DFT results

With GFN1-xTB (tight binding), we obtain for Ge8Si7C in Cm, #8 (uniaxially strained by -2.4% along [001], zero transverse strain) an energy relative to the unstrained structure of 5.727 meV atom⁻¹ and a uniaxial stress (tension positive) of -3.595 GPa.
Calculations on BST 50/50 in Cm, #8 (uniaxially strained by +1% along [100], zero transverse strain) with rigid-ion Morse (force field) (remark: doubtful) yield an energy relative to the unstrained structure of 1.246 meV atom⁻¹ and a uniaxial stress (tension positive) of 3.095 GPa.
With PBE+D3, we obtain for SnSiC2 in P-4m2, #115 (-3% isotropic strain within the (110) plane) (remark: doubtful) an energy relative to the unstrained structure of 24.30 meV atom⁻¹ and an average in-plane stress (tensile positive) of -10.38 GPa.
With AM05, we obtain for MgZnO2 in Pmc21 (+1% uniaxial strain along [100]) an energy relative to the unstrained structure of 0.430 meV atom⁻¹ and a uniaxial stress (tension positive) of 1.106 GPa.
Calculations on In3GaTeSe3 in Cm, #8 (+1% uniaxial deformation along [001]) with PBE+D3(BJ) yield an energy relative to the unstrained structure of 0.426 meV atom⁻¹ and a uniaxial stress (tension positive) of 0.543 GPa.
With MACE-MPA-0 (machine-learned potential), we obtain for VWC2 in Pmm2, #25 (-1.5% isotropic strain within the (001) plane) an energy relative to the unstrained structure of 10.69 meV atom⁻¹ and an average in-plane stress (tensile positive) of -11.79 GPa.
Calculations on Mo4S3Se5 in P3m1, #156 (+0.8% isotropic strain within the (0001) plane) with MACE-MPA-0+D3(BJ) (machine-learned potential) yield an energy relative to the unstrained structure of 1.982 meV atom⁻¹ and an average in-plane stress (tensile positive) of 2.011 GPa.
Calculations on In6GaAs7 in R3m, #160 (biaxially strained by +1% in the (0001) plane, cell otherwise fixed) with PBE yield an energy relative to the unstrained structure of 2.047 meV atom⁻¹ and an average in-plane stress (tensile positive) of 1.145 GPa.